First-principles data

[HISS] interface-adjacent As vacancy in the Al2O3/In0.5Ga0.5As(001) heterostructure with a cation-terminated In0.5Ga0.5As surface, 7.9 Å into the In0.5Ga0.5As from interface 2, the lower cation-terminated (001) face of In0.5Ga0.5As against Al2O3, at a site bonded to 2 Ga + 2 In (remark: one site in one model; one charge is only metastable; the defect moves or rebonds away from this site; includes a wider rearrangement of the stack; not converged with the cell's size; the same calculation in HSE06 missed its lab check): Fermi level position above the In0.5Ga0.5As VBM where the stable charge state changes between -2 and -3 = 1.16 eV